Calculated properties

LDA predicts that a sheet of Ge3SSeTe (P3m1) (2 layers) has a computed energy band gap of 0.0 eV.
PBEsol gives Be2Mg3O5 (Imm2) a computed energy band gap of 4.1 eV.
HSEsol predicts that HfSnSi2O8 (I-4m2) has a computed energy band gap of 4.2 eV.
r2SCAN+D3(BJ) gives a sheet of CaH2O2 (P-3m1) (1 layer) a computed energy band gap of 4.5 eV.
PBEsol gives the (11-20) surface plane of Al3N2As (P3m1) (8.2 Å film) (remark: doubtful: the gap is so narrow that the bands may be crossed or inverted) a computed energy band gap of 0.1 eV.
BLYP gives the (1 0 0) surface plane of Ga3As2Sb (I-4m2) (8.4 Å film) a computed energy band gap of 0.6 eV.
PBEsol gives the (1 1 0) surface plane of LiPd2Sn (Fm-3m) (4.4 Å film) a computed energy band gap of 0.0 eV.
HSE06 predicts that the (11-20) surface plane of InGaP2 (P3m1) (10.0 Å film) has a computed energy band gap of 2.1 eV. Measurements on bulk Ga0.5In0.5P (alloy, F-43m) find a band gap of 1.9 eV (298 K, direct, random alloy (disordered Ga/In)).